Calculated properties

MgGaAlS3Te [P1]
functional: SCAN+rVV10
formation energy from the elements: -1.07 eV/atom

PdAu2Sn2 [C2/c]
functional: PBEsol
cell volume per atom: 19.4 Å3/atom